CsSb2F11 (P21/c)
functional: DFT-r2SCAN
Pugh ratio (K/G): 1.74
vl: 2.11 km s⁻¹
transverse sound velocity: 1.21 km s⁻¹
mean sound velocity vm: 1.34 km s⁻¹
Debye temperature θD: 155 K
minimum lattice thermal conductivity: 0.38 W/mK

Zr2CSe (R3m)
functional: DFT-r2SCAN
elastic tensor component C11: 293 GPa
elastic tensor component C12: 79.8 GPa
elastic tensor component C13: 95.2 GPa
elastic tensor component C33: 313 GPa
elastic tensor component C44: 124 GPa
elastic tensor component C14: -2.1 GPa

Na2SrPuS4 (P2/m)
functional: r²SCAN shifted to the HSE06 gap
computed energy difference ΔE (absorption onset minus band gap): 0.30 eV
optical absorption edge at 10 μm⁻¹ (direct transitions only): 2.17 eV
589 nm absorption coefficient due to k-conserving transitions: 7.9 per μm
ideal PCE at 0.5 μm absorber thickness (direct transitions only): 21.2 %

Mn2Au8Zn (C2/m)
functional: DFT-r2SCAN
bulk resistivity times mean free path along the axis where the product is largest: 21.6 ×10⁻¹⁶ Ω m²

Pd2Cu5Au2 (C2/m)
functional: DFT-r2SCAN
Bader partial charge averaged over Pd sites: -0.24 e
Bader partial charge averaged over Cu sites: 0.22 e
Bader partial charge averaged over Au sites: -0.32 e

SnTe2 (I4/mmm)
functional: r²SCAN+rVV10
CIELAB lightness L*: 83
color coordinate a*: -2
color parameter b*: -1
C*ab: 2

WC-type VN
functional: DFT-r2SCAN
real dielectric function ε1(633 nm): 22
imaginary permittivity ε″ at 633 nm: 18

Nb2FePdSn2 (I-42d)
functional: DFT-r2SCAN
electric field gradient Vzz at Nb: -2.65 ×10²¹ V/m²
Nb quadrupolar asymmetry parameter ηQ: 0.66
Nb quadrupolar coupling magnitude: 20.5 MHz
highest pure quadrupole resonance frequency of niobium: 3.30 MHz
electric field gradient Vzz at Fe: 0.85 ×10²¹ V/m²
Fe quadrupolar asymmetry parameter ηQ: 0.00

RbCeMnO4 (Imma)
functional: r²SCAN+U
saturation magnetization: 0.42 T

Ba4InP4 (P42/nmc)
functional: r²SCAN+rVV10
C_abs/V of a small sphere in water (400–700 nm): 8.7 μm²/μm³
C_abs/V of a small sphere in water (700–1350 nm): 4.1 μm²/μm³

Ir2Ga (C2/m)
functional: DFT-r2SCAN
average volume per atom: 14.2 Å³ per atom

CeRhIn (P-62m)
functional: DFT-r2SCAN
average volume per atom: 22.3 Å³ per atom